Calculated properties

We ran v2-sregTM on a neutral nitrogen vacancy in Ca9In3N2 in P-3m1 (28 atoms per supercell) and found that its density of states N(E) averaged over approximately E_F ± 0.4 eV is 0.813 states/eV per atom.
When TiTlSn in P21/m is calculated with r2SCAN meta-GGA, the density of states N(E) averaged over approximately E_F ± 0.4 eV is 0.528 states/eV per atom.
We ran HISS on Zn substituting for Al in AuAl in Pnma (6.25% Zn) and found that its density of states N(E) averaged over approximately E_F ± 0.4 eV is 0.197 states/eV per atom.
We ran DFT-LDA on Sn substituting for Al in Mg6ZnAl in P-6m2 (1 in 6) and found that its density of states N(E) averaged over approximately E_F ± 0.4 eV is 0.359 states/eV per atom.
When a neutral nickel vacancy (site 1 of 4) in LaY3Ni8 in Cm (36 atoms per supercell) is calculated with r²SCAN+rVV10, the density of states N(E) averaged over approximately E_F ± 0.4 eV is 0.663 states/eV per atom.
When nitrogen substituting for sulfur (site 2 of 4) in ordered HfSSe0.5Te0.5 in P1 (1-in-8 replacement) is calculated with DFT-LDA, the density of states N(E) averaged over approximately E_F ± 0.4 eV is 0.244 states/eV per atom.
We ran GGA-PBEsol on a neutral phosphorus vacancy in UPS in P4/nmm (24 atoms per supercell) and found that its density of states N(E) averaged over approximately E_F ± 0.4 eV is 1.676 states/eV per atom, its degree of spin polarisation around E_F is 61.51 % and its highest spin magnetic moment among all atomic sites is 1.726 μ_B.
We ran OFR2 on a neutral C vacancy in Ti2NbCN2 in I4/mmm (30-atom cell) and found that its density of states N(E) averaged over approximately E_F ± 0.4 eV is 0.409 states/eV per atom.
We ran TM on oxygen substituting for nitrogen in Ba2IrGaN in P4/mmm (with 25% oxygen) (remark: doubtful: the cells may differ in a second way, such as a distortion that only some of them made, so their differences needn't come from the stated change) and found that its density of states N(E) averaged over approximately E_F ± 0.4 eV is 0.576 states/eV per atom.
When zinc substituting for copper (next to 4 Al, 4 Cu and 3 Ir) in Ir3Cu4Al3 in P-1 (1-in-12 replacement) is calculated with GGA-PBEsol, the density of states N(E) averaged over approximately E_F ± 0.4 eV is 0.482 states/eV per atom.
When niobium substituting for zirconium (7-fold site) in Zr5Sn4 in P63/mcm (1-in-20 replacement) is calculated with HSE06 hybrid DFT, the density of states N(E) averaged over approximately E_F ± 0.4 eV is 0.423 states/eV per atom.
When boron substituting for nitrogen in Zr2ZnN in P63/mmc (with 12.5% boron) is calculated with r²SCAN+SOC, the density of states N(E) averaged over approximately E_F ± 0.4 eV is 0.521 states/eV per atom.
We ran HSE06 hybrid DFT on a neutral platinum vacancy (site 2 of 4) in Y2TaPt9 in P4/mmm (24 atoms per supercell) and found that its density of states N(E) averaged over approximately E_F ± 0.4 eV is 0.286 states/eV per atom.
We ran GGA-PBEsol on a neutral iron vacancy in Sr3Fe2O4Cl2 in I4/mmm (33 atoms per supercell) and found that its density of states N(E) averaged over approximately E_F ± 0.4 eV is 0.307 states/eV per atom, its degree of spin polarisation around E_F is -79.59 %, its total spin magnetic moment of the cell is 15.39 μ_B and its highest spin magnetic moment among all atomic sites is 2.940 μ_B.
We ran GGA-PBEsol on hafnium substituting for calcium in Ca2Ni3GaSi4 in P-4m2 (1-in-8 replacement) and found that its density of states N(E) averaged over approximately E_F ± 0.4 eV is 0.372 states/eV per atom.
We ran DFT-LDA on Hf6CuZn5 in C2/m and found that its density of states N(E) averaged over approximately E_F ± 0.4 eV is 0.723 states/eV per atom.
We ran r²SCAN+SOC on gallium substituting for aluminum (3-fold site) in Ba3Al5 in P63/mmc (1-in-20 replacement) and found that its density of states N(E) averaged over approximately E_F ± 0.4 eV is 0.424 states/eV per atom.
When a neutral Nb-on-Pd antisite (site 3 of 4) in YNb2Pd9 in P4/mmm (24-atom cell) is calculated with r²SCAN+D3(BJ), the density of states N(E) averaged over approximately E_F ± 0.4 eV is 0.465 states/eV per atom.
When ordered GeS0.5Se0.5 in P3m1 is calculated with rVV10, the density of states N(E) averaged over approximately E_F ± 0.4 eV is 0.059 states/eV per atom.
When CaZnIn in Pnma is calculated with HSE06 hybrid DFT, the density of states N(E) averaged over approximately E_F ± 0.4 eV is 0.338 states/eV per atom.
When zinc substituting for silver in AgCuGa4 in P4/mmm (1-in-4 replacement) is calculated with GGA-PBEsol, the density of states N(E) averaged over approximately E_F ± 0.4 eV is 0.301 states/eV per atom.
When zirconium substituting for yttrium in LaY2In9 in P4/mmm (1-in-4 replacement) is calculated with HSE12, the density of states N(E) averaged over approximately E_F ± 0.4 eV is 0.346 states/eV per atom.
When MnCo2Ni4 in Cm is calculated with GGA-PBEsol, the density of states N(E) averaged over approximately E_F ± 0.4 eV is 1.383 states/eV per atom, the degree of spin polarisation around E_F is -36.73 % and the highest spin magnetic moment among all atomic sites is 1.680 μ_B.
When a neutral tantalum antisite on the nickel site (site 2 of 5) in TaNi14Zn in P4/mmm (32 atoms per supercell) is calculated with r2SCAN meta-GGA, the density of states N(E) averaged over approximately E_F ± 0.4 eV is 0.837 states/eV per atom, the degree of spin polarisation around E_F is -61.99 % and the highest spin magnetic moment among all atomic sites is 0.980 μ_B.
When a neutral Ir-on-Hf antisite (14-fold site) in Hf6IrSb2 in P31m (27-atom cell) is calculated with r²SCAN+D3(BJ), the density of states N(E) averaged over approximately E_F ± 0.4 eV is 0.598 states/eV per atom.
We ran MVS on a neutral aluminum vacancy in titanium trialuminide (TiAl3) in P63/mmc (48 atoms per supercell) and found that its density of states N(E) averaged over approximately E_F ± 0.4 eV is 0.478 states/eV per atom.
We ran r2SCAN meta-GGA on Nb substituting for Ti (next to 8 Ru) in Ti4MoRu3 in P4/mmm (1 in 16) and found that its density of states N(E) averaged over approximately E_F ± 0.4 eV is 0.531 states/eV per atom.
When Ti3Nb2C4 in C2/m is calculated with GGA-PBEsol, the density of states N(E) averaged over approximately E_F ± 0.4 eV is 0.349 states/eV per atom.
When a neutral Nb-on-Rh antisite in ScNbRuRh in F-43m (32-atom cell) is calculated with GGA-PBEsol, the density of states N(E) averaged over approximately E_F ± 0.4 eV is 0.684 states/eV per atom.
When lanthanum substituting for titanium (7-fold site) in Ti5Se4 in I4/m (with 10% lanthanum) is calculated with GGA-PBEsol, the density of states N(E) averaged over approximately E_F ± 0.4 eV is 0.793 states/eV per atom.
When a neutral nickel antisite on the silicon site (next to 5 Ni, 2 Ru and 6 Si) in RuNi3Si4 in R3 (32 atoms per supercell) is calculated with r2SCAN meta-GGA, the density of states N(E) averaged over approximately E_F ± 0.4 eV is 0.301 states/eV per atom.
We ran HSE06 hybrid DFT on a neutral gallium vacancy (site 3 of 3) in Ba2In3Ga4Sn in P-4m2 (30 atoms per supercell) and found that its density of states N(E) averaged over approximately E_F ± 0.4 eV is 0.309 states/eV per atom.